reaction AlHI(g) + e⁻ → AlI⁺(g) + H(g) + 2e⁻ by B2GP-PLYP-D3(BJ)//ωB97X-D3(BJ) (remark: not checked against measurements) => thermochemical threshold energy at 0 K 10.14 eV